PBEsol predicts that zirconium monosulfide (ZrS) (space group P4/nmm, No. 129) ((001) plane strained biaxially by +2%) has a density of states within about 0.2 eV of the Fermi level of 0.630 states/eV per atom and a mean in-plane stress, positive in tension of 5.526 GPa.

rev-vdW-DF2 predicts that LaSbScTe (space group R3m, No. 160) (keeping the LaYSbTe lattice) has a density of states within about 0.2 eV of the Fermi level of 0.528 states/eV per atom and a mean Fermi velocity of 4.949 10⁵ m/s.

PBEsol gives CoNb2 (space group I4/mcm, No. 140) ((110) plane strained biaxially by +1.5%) a density of states within about 0.2 eV of the Fermi level of 0.900 states/eV per atom, an energy relative to the unstrained cell of 5.082 meV/atom and a mean in-plane stress, positive in tension of 3.556 GPa.

r²SCAN predicts that MgZnZr (space group P4/nmm, No. 129) ((001) plane strained biaxially by +2.4%) has a density of states within about 0.2 eV of the Fermi level of 0.664 states/eV per atom and a mean in-plane stress, positive in tension of 0.569 GPa.

HSE03 predicts that Ag3CuTi2 (space group P-6m2, No. 187) (+1.5% biaxial strain parallel to (11-20), zero out-of-plane strain) has a density of states within about 0.2 eV of the Fermi level of 0.649 states/eV per atom, an energy relative to the unstrained cell of 5.767 meV/atom and a mean in-plane stress, positive in tension of 3.606 GPa.

HSE06 predicts that HfMo2Ti2 (space group R-3m, No. 166) has a density of states within about 0.2 eV of the Fermi level of 0.631 states/eV per atom.

r²SCAN gives CuHfIr (space group Cmcm, No. 63) a density of states within about 0.2 eV of the Fermi level of 0.561 states/eV per atom.

r2SCAN+SOC predicts that Pb4GeSn3 (space group Cmm2) (+2.4% uniaxial strain along [001]) has a density of states within about 0.2 eV of the Fermi level of 0.148 states/eV per atom, an energy relative to the unstrained cell of 1.949 meV/atom and a uniaxial stress, positive in tension of 0.727 GPa.